{"formula": "α-aluminum(III) oxide", "sg": "No. 167", "case": "Se_O defect, charge +1, spin 1/2, about C2 symmetry, nucleus: O with 4 Al at 1.87 to 2.01 Å, 2.68 Å from the atom with the most spin, mean of 2 alike", "xc": "DD-PBE0 on HSE06 geometries", "remark": "this charge is never the stable one", "¹⁷O hyperfine coupling (A_xx + A_yy + A_zz)/3 [MHz]": -12.1, "A_dip(¹⁷O) (A∥ = A_iso + 2A_dip) [MHz]": -7.07, "¹⁷O nuclear quadrupole coupling e²Qq/h [MHz]": 2.86, "spin-up minus spin-down electron count in the atom's Voronoi cell [electrons]": 0.041}